At the RPBE//r²SCAN+rVV10 level, the reaction H2S(g) → S(surface) + H2(g) on Au(100) + 0.7 S/nm² (adsorbed on the bare surface) (periodic surface cell, 1.34 nm² in area) (remark: r2SCAN+rVV10 missed its lab check) shows a coverage-averaged reaction energy, 0 → this coverage of 0.01 eV.
According to PBEsol on r²SCAN geometries, Pt diffusion by exchange with a vacancy in Ti2AlC in P63/mmc (replacing aluminum, with an aluminum-site vacancy as its partner) (remark: the same calculation in r2SCAN missed its lab check; diffusion in real samples may be far faster) has an equilibrium-vacancy diffusion activation energy with μ_Al set to bulk Al of 3.71 eV.